DFT results

* N1 O4 Sc5 (R-3m): r2SCAN meta-GGA bulk modulus 194 GPa
* Fe3 Sn2 Zn1 (P6/mmm): r2SCAN meta-GGA bulk modulus 104 GPa
* delafossite AgTaN2: HSE06, of the electrons alone, at long wavelengths birefringence 0.375, refractive index 3.113
* Ca2 Pt1 Si1 (Cmcm): HSE06 hybrid DFT formation energy -0.80 eV per atom
* Au3 Br1 Rb4 (Cmcm): r2SCAN meta-GGA density 5.55 g/cm³, energy above competing phases 7 meV/atom
* Ga1 K1 Se2 (C2/c): revTPSS volume 29.0 Å³ per atom
* Fe2 Ga1 Mn1 (P4/mmm): r2SCAN meta-GGA largest atomic moment 3.16 μB, magnetisation 1.88 T, size of the spin polarisation at Fermi level 69 %, lead of parallel spins over the best other order 28 meV per magnetic atom
* MnFeSi2 (P21): r2SCAN meta-GGA largest atomic moment 2.15 μB, magnetisation 0.79 T, size of the spin polarisation at Fermi level 77 %, lead of parallel spins over the best other order 9 meV per magnetic atom